First-principles data

When Ta2Mn3Al (space group P4/mmm, no. 123) ((110)-plane biaxial strain: -3.6%, cell clamped out of plane) is calculated with LDA+SOC, the average DOS within approximately ±0.2 eV of the Fermi level is 1.068 states/eV per atom, the largest on-site spin moment is 0.527 μB and the maximum absolute local orbital moment is 0.028 μB.
When CsNaI2O6 (space group Pm, no. 6) is calculated with HSE06 hybrid DFT, the calculated minimum vertical band gap is 4.343 eV and the median energy of optical transitions is 9.928 eV.
When MgHg2Be2Te5 (space group I-4m2, no. 119) is calculated with r2SCAN meta-GGA, the CBM effective mass is 0.12 m0.
We ran HSE06 hybrid DFT on Cu2BiScSe4 (space group Fmm2, no. 42) and found that its unit-cell edge length a is 8.524 Å, its unit-cell parameter b is 8.518 Å, its unit cell dimension c is 11.61 Å, its density ρ is 5.491 g cm⁻³ and its average nearest-neighbour interatomic distance is 2.532 Å.
We ran HSE06 hybrid DFT on CaVMnP2 (space group I-4m2, no. 119) (remark: doubtful) and found that its total magnetic moment per atom is 0.40 Bohr magnetons per atom.
We ran DFT (PBEsol) on Cd7S6Te (space group R-3m, no. 166) and found that its volume is 20.5 Å3/atom.
When Al2TaN3O (space group Immm) is calculated with r2SCAN meta-GGA, the E_f is -0.58 eV atom⁻¹.
When RbInAsH (space group P6_3mc, no. 186) is calculated with DFT (PBEsol), the VRH shear modulus G is 18.82 GPa, the Young's modulus (Voigt–Reuss–Hill average) is 46.56 GPa, the elastic stiffness c11 is 66.21 GPa, the elastic stiffness c12 is 26.45 GPa and the elastic stiffness c13 is 15.34 GPa.